pristine Mo(110), surface Mo atom (bonded to 10 Mo, and to N of the adsorbate; 0.4 Å above the adsorbate-free surface's top heavy atom; one of 2 alike) beside intact adsorbed Mo(NtBu)2(NMe2)2, θ = 0.65 nm⁻² by r2SCAN+rVV10 (remark: at best metastable, as a reacted form is lower) → smallest bonded Mo–Mo distance 2.73 Å, largest bond length d(Mo–Mo) 3.32 Å, distance from surface Mo to the bonded N atom of the adsorbate 1.97 Å